LDA (VWN) gives CdSnPbCl6 (cadmium tin lead chloride) (space group No. 149) (remark: doubtful: it includes the strain energy of another functional's geometry) an enthalpy of mixing ΔH_mix from the P-31m end members CdSn2Cl6 and CdPb2Cl6 of -0.205 meV per atom.